MgBe4Se5 (Cmc21) / Boltzmann equation in r2SCAN+rVV10 / fraction of the phonon thermal conductivity carried by interband tunneling at room temperature (r2SCAN BTE) 1.24 % / ratio of κL in the most conductive direction to that in the least conductive at room temperature (Boltzmann transport, r²SCAN) 1.54 / lattice thermal conductivity along the least conductive direction at room temperature (dispersion-corrected r2SCAN) 16.4 W/m·K / mean relative spectral width of the phonon modes at room temperature from Boltzmann transport theory at the r²SCAN level 0.43 % / Tr(κL)/3 at room temperature from DFT (r2SCAN) and the Boltzmann transport equation 21.32 W/m·K